DFT results

An O atom (bonded to 2 In and 1 Ga; 3.45 Å from the defect) at an O vacancy holding two H (charge 0; as two H on metals; the missing O was bonded to 4 In; nearest metals In at 2.1 Å, In at 2.3 Å, In at 2.3 Å, In at 2.5 Å and Zn at 3.5 Å) in low-density non-crystalline InGaZnO$_{4}$ (mass density 5.53 g/cm³) was studied in HSE06 on r2SCAN geometries (remark: such values missed their lab check; a learned potential made the glass; the structure isn't a minimum in HSE06), where its ¹⁷O QCC (C_Q) equals 5.42 MHz.